SiO2(101) (α-cristobalite, single SiOH: 4.9 nm⁻²), C atom (in a molecule with no bond to the surface; bonded to 3 H and N; one of 4 alike) of intact adsorbed SiMe2(NMe2)2, θ = 0.61 nm⁻² / HSE06 ΔSCF on r²SCAN+rVV10 geometries (remark: not checked against measurements) / C 1s core-level binding energy minus that of C bonded to 3 H and one N in SiMe2(NMe2)2(g) 0.05 eV
Ru(0001), with a quarter layer of O in hcp hollows (2×2), C atom (in C3H9Si; bonded to 3 H and Si; one of 3 alike) of reacted SiMe3Cl (split into C3H9Si (on O) and Cl (on Ru)), coverage 0.99 per nm² / RPBE ΔSCF on r²SCAN+rVV10 geometries (remark: not checked against measurements; other products may be lower) / work-function-corrected C 1s BE shift (adsorbate-free surface Φ added) relative to C bonded to 3 H and Si in gas-phase TMSCl -1.14 eV
bare Si(100), with buckled dimers (p(2×2)), C atom (in C4F6, which has no bond to the surface; bonded to F and 2 C; one of 2 alike) of reacted octafluorocyclobutane (split into C4F6 (with no bond to the surface) and 2 × F (on Si)), coverage 0.85 per nm² / HSE06 ΔSCF on r²SCAN+rVV10 geometries (remark: not checked against measurements; other products may be lower; less sure, as electrons probably drifted into a level that the hole pulls down) / core-level C 1s binding-energy shift (relative to C bonded to 2 F and 2 C in gaseous C4F8) -3.70 eV
sapphire (aluminium oxide), substitutional Ga on the Al site adjacent to substitutional C on the O site, charge -2, atom: C with 1 Ga at 1.86 Å and 4 Al at 1.88 to 2.01 Å, part of the defect / HSE06 ΔSCF on r²SCAN geometries (remark: such values missed their lab check) / C 1s XPS chemical shift vs. C on the Al site (q = +1) -12.61 eV
clean Mo(110), C atom (in C2H5N; bonded to 2 H and N, and to 3 Mo of the surface) of the adsorbed product of the step NMe2* → MeN=CH2* + H* (earlier: NMe2 is adsorbed alone), θ = 0.89 nm⁻² / PBEsol ΔSCF on r²SCAN+rVV10 geometries (remark: not checked against measurements; the product may have lower forms) / core-level C 1s binding-energy shift (relative to C bonded to 3 H and N in gaseous HNMe2, after adding the adsorbate-free surface's work function) -1.62 eV
bare monoclinic HfO2(-111), C atom (bonded to 3 H and C; 2.2 Å above the adsorbate-free surface's top heavy atom; one of 2 alike) of intact adsorbed GaEt3, coverage 0.76 per nm² / HSE06 ΔSCF on r²SCAN+rVV10 geometries (remark: not checked against measurements) / C 1s core-level shift with respect to C bound to 3 H and one C in gas-phase triethylgallium -1.06 eV